| Formula | Space group | Theory | Remark | Energy of mixing from InGaAs2 and AlGaAs2 in the R3m structure [meV/atom] |
|---|---|---|---|---|
| Ga2InAlAs4 | Pm | PBE0 | doubtful: it includes the strain energy of another functional's geometry | 3.835 |